amorphous phase of InGaZnO₄ (3 K/ps quench), O atom (neighbours Ga at 1.88 Å (which has 4 O), Ga at 1.92 Å (3 O), Zn at 1.98 Å (4 O), Zn at 2.19 Å (4 O); 2.12 Å from the defect) at an O vacancy (charge 0; the missing O was bonded to 1 In, 1 Ga and 1 Zn; nearest metals Ga at 1.5 Å, Zn at 1.8 Å, In at 1.8 Å, In at 3.4 Å and Zn at 3.4 Å), 1 eV broadening, energy scale calibrated to ZnO's measured peak by r²SCAN with a full core hole (remark: such values missed their lab check; a learned potential made the glass) => O K-edge absorption threshold (taken at a cross-section of 0.25 Mb) 532.28 eV, O K-edge XAS centroid (528–548 eV) 538.55 eV, energy of the 1st of 3 peaks in the oxygen K-edge X-ray absorption spectrum 535.2 eV, hν at the 2nd of 3 O K-edge absorption maxima 537.6 eV, position of the 3rd of 3 oxygen K-edge X-ray absorption peaks 540.2 eV